Computed values

MACE-MPA-0 (machine-learned potential) gives a neutral oxygen vacancy (VO) (next to 2 Ta) in K2NbO6Ta (space group P4/mmm, no. 123) (30-atom supercell, elemental reference states) a ΔE_f of 5.10 eV.